Within r²SCAN, an H atom (neighbours Zn at 1.62 Å (which has 3 O), Ga at 1.68 Å (4 O); nearest O at 2.46 and 2.48 Å) at interstitial H (charge -1; as H on metal; nearest metals Zn at 1.6 Å, Ga at 1.7 Å, Zn at 3.0 Å, Zn at 3.2 Å and Ga at 3.3 Å) in amorphous InGaZnO4 (remark: such values missed their lab check, which had only other elements; a learned potential made the glass; usually not the lowest form at this charge) is found to have a quadrupole coupling C_Q of ²H of 0.079 MHz and a field-gradient asymmetry η of 0.38.